Simulation summary

## amorphous Al2O3 capped with amorphous HfO2, O atom (bonded to 3 Al at 1.78 to 2.01 Å and 1 Hf at 2.66 Å; 2.4 Å from the defect's centre; 1.5 Å into the amorphous Al2O3 from the interface) at an O vacancy (charge 0; 0.3 Å into the amorphous Al2O3 from the interface) in a stack
HSE06 ΔSCF results
remark: atoms' shifts narrowly missed their lab check; one small model of the interface; the band offset between the layers probably has the wrong sign
core-level O 1s binding-energy shift (relative to the mean line inside the amorphous HfO2 without the defect): 1.04 eV

## amorphous oxide with a metal composition of In:Ga:Zn = 5:1:6, O atom (neighbours In at 2.12 Å (which has 4 O), In at 2.19 Å (5 O), In at 2.26 Å (4 O), In at 2.46 Å (5 O); 2.33 Å from the defect) at an O vacancy (charge 0; the missing O was bonded to 4 In; nearest metals In at 1.5 Å, In at 2.1 Å, In at 2.2 Å, In at 2.6 Å and Zn at 3.7 Å)
r2SCAN meta-GGA results
remark: not checked against measurements; a learned potential made the glass; with the core hole its sign may differ
initial-state O 1s binding-energy shift (relative to its element's mean in the defect-free film): 0.73 eV
initial-state O 1s binding-energy shift (relative to the same atom without the defect): 0.70 eV

## gas-phase electron-impact dissociative ionization RhCl(PF3) + e⁻ → PF3⁺ + RhCl + 2e⁻
B2GP-PLYP-D3(BJ)//ωB97X-D3(BJ) results
remark: not checked against measurements; a ground state's spin is unsure
thermochemical threshold energy at 0 K: 13.17 eV

## an isolated pair of neutral Cr and Ge atoms, lowest electronic state found, spin-unrestricted
scalar-relativistic r2SCAN results
net number of unpaired spins (0.25 Å apart): 0.00
net number of unpaired spins (0.3 Å apart): 0.00
net number of unpaired spins (0.35 Å apart): 0.00
net number of unpaired spins (0.4 Å apart): 0.00
net number of unpaired spins (0.45 Å apart): 0.00
net number of unpaired spins (0.5 Å apart): 0.00

## indium gallium oxide (amorphous, 1 In per 1 Ga), O atom (bonded to 1 In and 2 Ga; to 3 Ga without the defect; 3.03 Å from the defect) at interstitial H (charge +1; as a hydroxyl; nearest metals Ga at 2.4 Å, In at 2.7 Å, In at 2.8 Å, Ga at 3.1 Å and Ga at 3.3 Å)
r2SCAN meta-GGA results
remark: not checked against measurements; a learned potential made the glass; without the cell's charged background, about 0.2 eV higher per unit of positive charge; with the core hole its sign may differ
initial-state O 1s binding-energy shift (relative to its element's mean in the defect-free film): 0.36 eV
initial-state O 1s binding-energy shift (relative to the same atom without the defect): 0.51 eV

## gas-phase dissociative electron attachment e⁻ + ReO2(OMe) → ReO2⁻ + OCH3
ωB97M-V//ωB97X-D3(BJ) results
remark: not checked against measurements
thermochemical threshold energy at 0 K: 2.21 eV

## Zn and Si co-doped wurtzite GaN (25% and 25% of cation sites, respectively), zero stress, single Ga24Zn12Si12N48 SQS, monodomain state
r2SCAN+rVV10 results
clamped-ion piezoelectric constant e33: -0.82 C/m²
internal-strain part of the piezoelectric constant e33: 1.62 C/m²
clamped-ion elastic constant C33: 493 GPa

## SiH(SiH3)2-H + F⁻ (aqueous Si-H cleavage, Si cluster model), 2 additional explicit H₂O, etchant at 1 mol L⁻¹, associative reaction path
ωB97M-V/SMD//B3LYP-D4 results
remark: this method missed its lab check; the change with temperature is unreliable
Gibbs energy barrier at 80 °C (largest rise from the reactants or any minimum reached first): 118.5 kJ/mol
log10 of the Eyring rate per bond in s⁻¹ (80 °C, 1 mol/L of etchant): -4.7

## the gas-phase dissociative ionization e⁻ + HfCl3(NiPr2) → HfCl3⁺ + NiPr2 + 2 e⁻
ωB97M-V//ωB97X-D3(BJ) results
remark: not checked against measurements
thermochemical threshold energy at 0 K: 12.11 eV

## hydroxylated α-Al2O3(0001) (15.3 bridging OH/nm²), band of the C-H stretch of CH3 bonded to O (one mode per cell) at the reacting site after the step O-H* + Hf(MeCp)2Me(OMe) → O-Hf(MeCp)2(OMe)* + CH4, in-plane cell area of 1.4 nm²
GGA-PBEsol results
remark: not checked against measurements; the product may have lower forms; rough, from few k-points
infrared intensity (per cell, summed over both in-plane directions): 35 km/mol

## Mn–Bi pair (neutral atoms, isolated), different orbitals for different spins, lowest state found
scalar-relativistic LDA results
remark: unlike r2SCAN's
net number of unpaired spins (1.2 Å apart): 0.00
net number of unpaired spins (1.3 Å apart): 0.00
net number of unpaired spins (1.4 Å apart): 2
net number of unpaired spins (1.5 Å apart): 4
net number of unpaired spins (1.6 Å apart): 2
net number of unpaired spins (1.8 Å apart): 2

## β-Si3N4 (0001) facet functionalized with OH at 6.0/nm² and NH at 6.0/nm², N atom (in C6H18HfN3; bonded to 2 C and Hf; one of 3 alike) of the adsorbed product of the step O-H* + Hf(NMe2)4 → O-Hf(NMe2)3* + HNMe2, at a coverage of 0.67/nm²
r2SCAN on r2SCAN+rVV10 geometries results
remark: the surface is metastable, as it has a lower form; the product may have lower forms
Bader charge of N (ground state): -1.31 e
Bader charge of N (with the core hole, counting its charge): -1.20 e
adsorbate's gain of Bader electrons with the core hole (which overstates the charge transfer): 0.10
range of the initial-state N 1s shifts over the like atoms (highest less lowest): 0.07 eV